{"compound": "C2SeTi4Zr", "space_group": "P-6m2", "method": "DFT (r2SCAN)", "density [g/cm³]": 5.485, "mean distance to the nearest neighbour [Å]": 2.333, "lattice constant a [Å]": 3.172, "lattice constant c [Å]": 13.40, "mean distance from the Zr site to its 12 nearest neighbours [Å]": 3.175}
{"compound": "C6H8N2O2Se", "space_group": "P2_1/c", "method": "rVV10", "density [g/cm³]": 1.937, "mean distance to the nearest neighbour [Å]": 1.191, "lattice constant a [Å]": 7.771, "lattice constant b [Å]": 12.81, "lattice constant c [Å]": 7.781, "β of the conventional cell [°]": 104.1}
{"compound": "FI3Sn", "space_group": "Pnma", "system": "pressure: 4.5 GPa", "method": "r2SCAN+D3(BJ)", "density [g/cm³]": 5.767, "mean distance to the nearest neighbour [Å]": 2.440, "mean distance from the Sn site to its first shell of neighbours [Å]": 2.117}
{"compound": "ordered Pd2Al1.5Ga1.5", "space_group": "Pm", "system": "ordering with Pm symmetry, 61% of pairs unlike", "method": "DFT (r2SCAN)", "density [g/cm³]": 7.430, "mean distance to the nearest neighbour [Å]": 2.527, "lattice constant a [Å]": 5.196, "lattice constant b [Å]": 8.435, "lattice constant c [Å]": 7.300, "β of the conventional cell [°]": 90.00}